crystal & symmetry & system & method & result & experiment \\
\hline
LiRbS & P4/nmm & - & r²SCAN & density 2.91 g/cm3; ΔE vs. competing phases -27 meV per atom & - \\
AlSc2C2Cl & R3m & - & r2SCAN+rVV10 & density 3.41 g/cm3; ΔE vs. competing phases 79 meV per atom; E_coh 5.88 eV/atom & - \\
Cr2BS4 & Fd-3m & - & GGA-PBE & density 3.94 g/cm3; ΔE vs. competing phases 142 meV per atom; E_coh 4.31 eV/atom; N(EF) 0.30 per eV per atom & - \\
YRb3F6 & I4/m & - & r²SCAN & density 3.67 g/cm3; ΔE vs. competing phases 24 meV per atom; E_coh 4.71 eV/atom & - \\
ZrSc2As2Se2 & P21/c & - & r2SCAN+rVV10 & density 5.11 g/cm3; ΔE vs. competing phases 58 meV per atom; E_coh 5.30 eV/atom; N(EF) 0.10 per eV per atom & - \\
LiRhAsO4F & P-1 & - & r²SCAN & density 4.92 g/cm3; ΔE vs. competing phases 47 meV per atom; E_coh 4.35 eV/atom & - \\
Sb2Te3 & I4/m & - & r2SCAN+D4 & density 6.61 g/cm3; ΔE vs. competing phases 154 meV per atom; N(EF) 0.52 per eV per atom & Sb2Te3 (tetradymite, R-3m): density = 6.44 g/cm³ \\
VFe2O4 & C2/m & - & r2SCAN+U & density 5.00 g/cm3; ΔE vs. competing phases 8 meV per atom & - \\
HgC2H6 & Pnnm & - & r2SCAN+D3 & density 3.96 g/cm3 & - \\
Pb2CuCa6P & P21/c & - & GGA-PBE & density 3.91 g/cm3; ΔE vs. competing phases 100 meV per atom; E_coh 2.98 eV/atom; N(EF) 0.03 per eV per atom & - \\
Hg3Ga4Se9 & P1 & - & r2SCAN+rVV10 & density 6.37 g/cm3; ΔE vs. competing phases 10 meV per atom; E_coh 2.96 eV/atom & - \\
WRb2Cl6 & I4/mmm & - & r2SCAN+U+rVV10 & density 3.85 g/cm3; ΔE vs. competing phases -108 meV per atom & - \\
LiBiO2 & C2/c & - & r²SCAN & density 6.93 g/cm3; ΔE vs. competing phases 5 meV per atom; E_coh 3.98 eV/atom & - \\
MgLiBO3 & Cm & - & r²SCAN & density 2.65 g/cm3; E_coh 5.65 eV/atom & - \\
Sr2FeRuO6 & P4/mmm & - & r²SCAN & density 5.88 g/cm3; ΔE vs. competing phases 21 meV per atom; E_coh 5.36 eV/atom & - \\
IrO2F2 & I41md & - & r²SCAN & density 6.42 g/cm3; E_coh 3.83 eV/atom & - \\
GaHgZr & Cmmm & - & r²SCAN & density 10.09 g/cm3; ΔE vs. competing phases 93 meV per atom; E_coh 3.39 eV/atom; N(EF) 0.41 per eV per atom & - \\
TiSiO4 & P3121 & - & r²SCAN & density 2.51 g/cm3; ΔE vs. competing phases 81 meV per atom; E_coh 6.55 eV/atom & - \\
OsMnCa2O6 & P21/c & - & r2SCAN+U & density 6.15 g/cm3; ΔE vs. competing phases -16 meV per atom & - \\
ordered Ba1.5Sr0.5NbMoO6 & I-42d & - & r²SCAN & density 6.55 g/cm3; E_coh 6.23 eV/atom & - \\
ZrFe2Ir4Pt & I4/mmm & - & r²SCAN & density 16.66 g/cm3; ΔE vs. competing phases 70 meV per atom; E_coh 6.63 eV/atom; N(EF) 0.46 per eV per atom & - \\
Rh2CsSb2 & I4/mmm & - & r2SCAN+rVV10 & density 7.07 g/cm3; E_coh 4.17 eV/atom; N(EF) 0.294 per eV per atom & - \\
Pb2Cs2O5 & C2/m & - & r²SCAN & density 6.40 g/cm3; ΔE vs. competing phases 96 meV per atom; E_coh 3.50 eV/atom & - \\
AgAsS2 & P21/c & - & GGA-PBE & density 4.46 g/cm3; ΔE vs. competing phases 15 meV per atom; E_coh 3.02 eV/atom & AgAsS2 (smithite, C2/c): density = 4.88 g/cm³ (directly measured on mineral) \\
Li14Ba2Pt3 & R32 & no spin & r²SCAN & density 4.22 g/cm3; E_coh 2.53 eV/atom; N(EF) 0.33 per eV per atom & - \\
Rb2FeSO4F2 & P-1 & - & r2SCAN+U & density 3.28 g/cm3; ΔE vs. competing phases 52 meV per atom & - \\
ThTa2O7 & C2/m & - & r²SCAN & density 9.37 g/cm3; ΔE vs. competing phases -18 meV per atom; E_coh 7.61 eV/atom & - \\
NiCo9 & R-3m & - & r²SCAN & density 9.08 g/cm3; ΔE vs. competing phases 14 meV per atom; E_coh 4.71 eV/atom; N(EF) 0.70 per eV per atom & - \\
stannite-type SnMgCu2S4 & - & - & r²SCAN & density 4.01 g/cm3; ΔE vs. competing phases 17 meV per atom; E_coh 3.80 eV/atom & - \\
orthorhombic perovskite CoTbO3 & - & - & GGA-PBE & density 8.35 g/cm3; ΔE vs. competing phases 13 meV per atom & - \\
NaB2F7 & C2 & - & r²SCAN & density 2.22 g/cm3; E_coh 5.07 eV/atom & - \\
KNi2AlO6 & P-31m & - & r2SCAN+rVV10 & density 3.63 g/cm3; ΔE vs. competing phases 19 meV per atom; E_coh 4.93 eV/atom & - \\